Nb2RhAu2 in Immm by PBEsol -> lowest Γ-point phonon frequency excluding acoustic modes (imaginary reported as negative) 57.32 1/cm
MgCoGa2 in P21/c by PBEsol -> lowest Γ-point phonon frequency excluding acoustic modes (imaginary reported as negative) 69.79 1/cm
Li2YO6I in R-3 by SevenNet-l3i5 (machine-learned potential) -> lowest Γ-point phonon frequency excluding acoustic modes (imaginary reported as negative) 153.9 1/cm
LaUAs2 in P4/mmm by PBEsol -> lowest Γ-point phonon frequency excluding acoustic modes (imaginary reported as negative) 73.86 1/cm
PtPd4Ni4 in I4/mmm by EAM (force field) -> lowest Γ-point phonon frequency excluding acoustic modes (imaginary reported as negative) 101.1 1/cm
La6NbO12 in R-3 by PBEsol -> lowest Γ-point phonon frequency excluding acoustic modes (imaginary reported as negative) 88.18 1/cm
CaBiS2Br in C2/m by MACE-MPA-0 (machine-learned potential) -> lowest Γ-point phonon frequency excluding acoustic modes (imaginary reported as negative) 33.18 1/cm
Ag4SnSe5 in I4/m by PBEsol -> lowest Γ-point phonon frequency excluding acoustic modes (imaginary reported as negative) 55.55 1/cm
Ti3GaO in Cmcm by PBEsol -> lowest Γ-point phonon frequency excluding acoustic modes (imaginary reported as negative) 131.9 1/cm
WFe5Al4 in P4/mmm by PBEsol -> lowest Γ-point phonon frequency excluding acoustic modes (imaginary reported as negative) 84.90 1/cm
CdHg4Te5 in Imm2 by SevenNet-l3i5+D3(BJ) (machine-learned potential) -> lowest Γ-point phonon frequency excluding acoustic modes (imaginary reported as negative) 10.23 1/cm
NiAgAl3 in R3m by MACE-MPA-0 (machine-learned potential) -> lowest Γ-point phonon frequency excluding acoustic modes (imaginary reported as negative) 67.94 1/cm
Ba2Zn2Al in C2/m by PBEsol -> lowest Γ-point phonon frequency excluding acoustic modes (imaginary reported as negative) 39.12 1/cm
CsRbHOCl in Cm by MACE-MPA-0 (machine-learned potential) (remark: doubtful) -> lowest Γ-point phonon frequency excluding acoustic modes (imaginary reported as negative) 40.15 1/cm
Ta5Mo4Ni in P4/mmm by SevenNet-0 (machine-learned potential) -> lowest Γ-point phonon frequency excluding acoustic modes (imaginary reported as negative) 34.82 1/cm
Pd2AgGa in P4/mmm by PET-OMat-S (machine-learned potential) -> lowest Γ-point phonon frequency excluding acoustic modes (imaginary reported as negative) 91.55 1/cm
RhNi2Zn3 in P4/mmm by PBEsol -> lowest Γ-point phonon frequency excluding acoustic modes (imaginary reported as negative) 119.6 1/cm
Ta2NbWC4 in P4mm by PBEsol -> lowest Γ-point phonon frequency excluding acoustic modes (imaginary reported as negative) 104.4 1/cm
Sc5ZrRh4 in P4/mmm by PET-OMat-S (machine-learned potential) -> lowest Γ-point phonon frequency excluding acoustic modes (imaginary reported as negative) 52.45 1/cm
NbIr2 in I41/amd by PET-OMat-S (machine-learned potential) -> lowest Γ-point phonon frequency excluding acoustic modes (imaginary reported as negative) 56.49 1/cm
Y2PtAs2 in P63mc by PET-OMAD-S (machine-learned potential) -> lowest Γ-point phonon frequency excluding acoustic modes (imaginary reported as negative) 40.39 1/cm
VNb2TaO8 in Imm2 by MACE-MPA-0 (machine-learned potential) (remark: not the ground state) -> lowest Γ-point phonon frequency excluding acoustic modes (imaginary reported as negative) 29.89 1/cm
Fe2Pt4Ni3 in C2/m by EAM (force field) -> lowest Γ-point phonon frequency excluding acoustic modes (imaginary reported as negative) 62.53 1/cm
Zr2TiS4Se2 in Cm by rVV10 -> lowest Γ-point phonon frequency excluding acoustic modes (imaginary reported as negative) -43.17 1/cm